According to binary-encounter-Bethe (BEB) theory on G0W0 levels//ωB97X-D3(BJ), gaseous Sb(CF3)2 (name: bis(trifluoromethyl)antimony) (remark: not checked against measurements) has an electron impact energy at maximum σ_ion of 102 eV.